Formula, Space group, Case, Method, Remark, Surface energy γ [J m-2]
hexagonal Ta₂IrAl₃ (10-10), "P6₃/mmc, hexagonal", 4.4 Å film, r2SCAN+D3(BJ)-ATM+SOC, doubtful: it includes the strain energy of another functional's geometry, 2.45
tetragonal CaPdAlSi₂ (100), "I-4m2, tetragonal", 6.1 Å film, PBEsol, -, 1.29
orthorhombic La₅CoAu₂ (100), "Pbam, orthorhombic", 9.0 Å film, PBEsol, -, 0.74
orthorhombic CrRu₃ (001), "Pmmn, orthorhombic", 9.2 Å film, r2SCAN+rVV10, -, 3.12
orthorhombic Pb₂O₃ (001), "Pnma, orthorhombic", 5.9 Å film, HSE06, -, 0.24
orthorhombic Pd₄Au₃ (010), "Immm, orthorhombic", 7.9 Å film, HISS, doubtful: it includes the strain energy of another functional's geometry, 1.35
monoclinic CoPt₂Ni₃ (010), "Cm, monoclinic", 5.3 Å film, PBEsol, "doubtful: the cells may differ in a second way, such as a distortion that only some of them made, so their differences needn't come from the stated change", 2.38
rhombohedral La₄Zn₂In (0001), "R-3m, rhombohedral", 8.4 Å film, BEEF-vdW, doubtful: it includes the strain energy of another functional's geometry, 0.74